DFT results

Formula & Space group & Case & Theory & Remark & Result \\
\hline
monoclinic TiSi$_2$O$_6$ & C2/c, No. 15 & holes & r2SCAN with spin–orbit coupling & - & absolute Seebeck coefficient S(T = 600 K) at doping level N = 1e+18 cm⁻³ 750 μV/K; absolute Seebeck coefficient S(T = 600 K) at doping level N = 1e+19 cm⁻³ 552 μV/K; absolute Seebeck coefficient S(T = 600 K) at doping level N = 1e+20 cm⁻³ 354 μV/K; absolute Seebeck coefficient S(T = 600 K) at doping level N = 1e+21 cm⁻³ 161 μV/K \\
orthorhombic InHg$_2$CuS$_4$ & Pmn2$_1$, No. 31 & holes & HSE06 with spin–orbit coupling & - & absolute Seebeck coefficient S(T = 600 K) at doping level N = 1e+18 cm⁻³ 663 μV/K; absolute Seebeck coefficient S(T = 600 K) at doping level N = 1e+19 cm⁻³ 469 μV/K; absolute Seebeck coefficient S(T = 600 K) at doping level N = 1e+20 cm⁻³ 276 μV/K; absolute Seebeck coefficient S(T = 600 K) at doping level N = 1e+21 cm⁻³ 111 μV/K \\
orthorhombic CuYBaTe$_2$S & Cmcm, No. 63 & CB electrons & r2SCAN with spin–orbit coupling & The undoped crystal's own electrons and holes change the coefficient by 10 μV/K or more up to 10¹⁸ per cm³ at 900 K, and the second set's often at heavier doping and lower temperature too. Those values hang on the gap, and on giving electrons and holes the same relaxation time. r2SCAN usually makes a gap too narrow. HSE06 gives these bands a gap of 1.06 eV & absolute Seebeck coefficient S(T = 600 K) at doping level N = 1e+18 cm⁻³ -488 μV/K; absolute Seebeck coefficient S(T = 600 K) at doping level N = 1e+19 cm⁻³ -295 μV/K; absolute Seebeck coefficient S(T = 600 K) at doping level N = 1e+20 cm⁻³ -123 μV/K \\
monoclinic Ga$_3$AsTe$_2$Se & Cm, No. 8 & holes & r2SCAN with spin–orbit coupling & The undoped crystal's own electrons and holes change the coefficient by 10 μV/K or more up to 10¹⁸ per cm³ at 900 K, and the second set's often at heavier doping and lower temperature too. Those values hang on the gap, and on giving electrons and holes the same relaxation time. r2SCAN usually makes a gap too narrow. HSE06 gives these bands a gap of 1.31 eV & absolute Seebeck coefficient S(T = 600 K) at doping level N = 1e+18 cm⁻³ 559 μV/K; absolute Seebeck coefficient S(T = 600 K) at doping level N = 1e+19 cm⁻³ 364 μV/K; absolute Seebeck coefficient S(T = 600 K) at doping level N = 1e+20 cm⁻³ 188 μV/K; absolute Seebeck coefficient S(T = 600 K) at doping level N = 1e+21 cm⁻³ 68 μV/K \\